Calculations on H interstitial (H_i) near the interface, m-HfO2(001) on a-SiO2 (5.6 Å into the monoclinic HfO2 from interface 2, bonded to 1 O at charge +1, bonded to 3 Hf at charge -1) with DFT (r2SCAN) (remark: one site in one model; shallow levels aren't counted; its depth differs with its charge) yield a stable charge with the Fermi level at the VBM of monoclinic HfO2 of 1 e and a stable charge with the Fermi level at the CBM of monoclinic HfO2 of -1 e.